| Crystal | System | Theory | Remark | Energy change on moving the solute from a substitutional site in bulk Al to the segregation site [eV] |
|---|---|---|---|---|
| Bi at the Σ9 (221)[1-10] symmetric tilt grain boundary in fcc Al | substituting for Al 3.0 Å from the boundary plane, one solute atom per 0.96 nm² | r2SCAN | this method missed its lab check | -0.39 |